DFT results

U4NiGa12 (No. 229); r2SCAN meta-GGA; formation energy: -0.43 eV per atom
KPd3As4 (No. 191); DFT (PBE); formation energy: -0.25 eV per atom
TaBeB (No. 187); r2SCAN meta-GGA; formation energy: -0.73 eV per atom
Er2AlSi2 (Immm); r2SCAN meta-GGA; formation energy: -0.77 eV per atom